Simulation summary

A neutral vacant Te site (site 1 of 3) in InY6Te5 (space group C2/m) (vs. pure elements, 36 atoms/cell) was studied in MS-PBEl (remark: doubtful: it includes the strain energy of another functional's geometry), where its formation energy E_f equals 3.58 eV.